La2Cu2AlInGa4 (Pmm2) by r2SCAN+rVV10+SOC → average volume per atom 19.6 Å3/atom
orthorhombic Sn₂Pb₂GeSTe₄ (Imm2), -0.5% biaxial strain in the (001) plane by HSE06@PBE → calculated min. direct gap 0.939 eV
rhombohedral Ca₄N₂HBr (R3̄m) by LAK → electron effective mass m* 0.88 m_e
orthorhombic C₈H₆I₂N₂ (Pca2₁) by PET-MAD-S 1.6+D3(BJ) (machine-learned potential) → polycrystalline shear modulus in the Voigt-Reuss-Hill approximation 3.81 GPa, VRH Young's modulus 9.95 GPa, ν_H 0.307
C12H4N2Se2 (P-1), on the lattice of C12H4N2S2 by r2SCAN+D3(BJ) → average nearest-neighbor distance 1.262 Å, mean distance between the selenium site and the 2 closest atoms 1.847 Å
orthorhombic La₃Fe₂Ge₂ (Immm) by PET-OMat-S (machine-learned potential) → polycrystalline shear modulus in the Voigt-Reuss-Hill approximation 22.89 GPa, VRH Young's modulus 61.20 GPa, ν_H 0.337, longitudinal sound speed in the polycrystalline material 3.716 km/s, transverse elastic wave velocity in the polycrystal 1.844 km/s, elastic Debye temperature θ_D 214.4 K
CrAg5 (Cmmm) by PBEsol → net magnetization 0.72 μB per atom
monoclinic ordered Sn₀.₅Ge₀.₅Se (P2₁/c) by PBEsol → calculated E_gap 0.72 eV